Computed values

Formula & Space group & Case & Theory & Result \\
\hline
SrNiCuZn & R3m & Co substituting for Ni, 1 in 8 & r2SCAN meta-GGA & near-Fermi-level density of states (DOS, window half-width ≈ 0.4 eV) 0.520 states/eV per atom \\
rhombohedral Te₂As₂S & No. 166 & nanosheet, 3 layers & HSE06+D3 & theoretical direct band gap 1.272 eV \\